Simulation summary

AgNbRb₂S₄ (Fddd), (100) facet, film 5.8 angstroms in thickness / PET-OMat-S (machine-learned potential) / surface energy: 0.77 J/m2
PdPt (P-6m2), (11-20) facet, film 12.2 angstroms in thickness / r2SCAN+SOC (remark: doubtful: it includes the strain energy of another functional's geometry) / surface energy: 1.92 J/m2
Ru₂V₃ (P4/mmm), (110) facet, film 6.3 angstroms in thickness / GGA-PBEsol / surface energy: 2.89 J/m2
Co3Ni (R-3m), (11-20) surface, 6.1 Å film / GGA-PBEsol / surface energy: 2.87 J/m2
ordered Cd₀.₅Zn₀.₅S (I-42d), (110) facet, film 6.0 angstroms in thickness / r²SCAN / surface energy: 0.53 J/m2
C₂PSnTi₄ (P-6m2), (11-20) facet, film 7.9 angstroms in thickness / LDA (remark: doubtful: it includes the strain energy of another functional's geometry) / surface energy: 2.54 J/m2
CdO₃SnZn (P2₁/m), (010) facet, film 4.4 angstroms in thickness / r2SCAN+D3(BJ) / surface energy: 0.75 J/m2
ordered In₀.₂Al₀.₈Sb (I-4m2), (100) facet, film 4.4 angstroms in thickness / PET-MAD-S 1.6 (machine-learned potential) / surface energy: 0.51 J/m2
CoSn₄ (Ccce), (010) facet, film 5.7 angstroms in thickness / GGA-PBEsol / surface energy: 0.58 J/m2
BiCaClS₂ (C2/m), (100) facet, film 13.2 angstroms in thickness / r²SCAN / surface energy: 0.38 J/m2
Sc₂Se₂Te (Immm), (100) facet, film 5.9 angstroms in thickness / HSEsol (remark: doubtful: it includes the strain energy of another functional's geometry) / surface energy: 1.04 J/m2
BaPtZn₃ (I4mm), (100) facet, film 4.4 angstroms in thickness / HSEsol+SOC (remark: doubtful: it includes the strain energy of another functional's geometry) / surface energy: 0.76 J/m2
GaMgNbOs (F-43m), (110) facet, film 11.0 angstroms in thickness / MACE-MPA-0 (machine-learned potential) / surface energy: 1.57 J/m2
F₂Fe₂OSe₂Sr₂ (I4/mmm), (100) facet, film 6.0 angstroms in thickness / HSE06 (remark: doubtful: it includes the strain energy of another functional's geometry) / surface energy: 0.97 J/m2
Al₅Co₆Ti (Cmmm), (010) facet, film 6.0 angstroms in thickness / LDA (remark: doubtful: it includes the strain energy of another functional's geometry) / surface energy: 2.46 J/m2
Au2Ag6Sb (Immm), (010) surface, 4.3 Å film / r²SCAN / surface energy: 0.97 J/m2
GdO₂Rb (R-3m), (11-20) facet, film 3.5 angstroms in thickness / LDA (remark: doubtful: it includes the strain energy of another functional's geometry) / surface energy: 0.85 J/m2
CaFeSn₃ (I4mm), (100) facet, film 9.4 angstroms in thickness / r²SCAN (remark: doubtful: it includes the strain energy of another functional's geometry) / surface energy: 0.60 J/m2
CuNi (I4₁/amd), (001) facet, film 8.7 angstroms in thickness / EAM (force field) / surface energy: 2.70 J/m2
CuSn₂ (Pnma), (100) facet, film 10.7 angstroms in thickness / GGA-PBEsol / surface energy: 0.69 J/m2
ordered In₀.₂₅Al₀.₇₅P (Cm), (010) facet, film 3.9 angstroms in thickness / r²SCAN / surface energy: 0.71 J/m2
C₂GeInTi₄ (P-6m2), (11-20) facet, film 4.6 angstroms in thickness / GGA-PBEsol / surface energy: 2.46 J/m2
MgRh₂Si (Fm-3m), (110) facet, film 10.5 angstroms in thickness / r²SCAN / surface energy: 1.45 J/m2
ordered HfZr₀.₅Ti₀.₅N (Amm2), (010) facet, film 11.2 angstroms in thickness / r²SCAN / surface energy: 2.44 J/m2